baddeleyite-type HfO2, (010) face, slab thickness = 10.3 Å | DFT-PBEsol (remark: doubtful: the cell's symmetry or starting geometry may have kept it from a lower structure) | E_vac − E_CBM 1.70 eV [observed: HfO2 (phase not stated): electron affinity 2.7 eV]
rutile-type WO2, (001) face, slab thickness = 4.0 Å | DFT-PBEsol | surface energy per unit area 2.00 J m⁻²